DFT results

According to r2SCAN+rVV10, antipolar orthorhombic (Pbca) ZrO2 with Ge on 6.25% of the cation sites, with the dopants filling adjacent cation planes in turn, normal to the polar phase's c axis (Zr<sub>30</sub>Ge<sub>2</sub>O<sub>64</sub> supercell, cell shape and volume relaxed to zero stress) has a mean Bader charge of Ge of 2.48 e, a mean Bader charge of Zr of 2.69 e and a mean Bader charge of O of -1.34 e.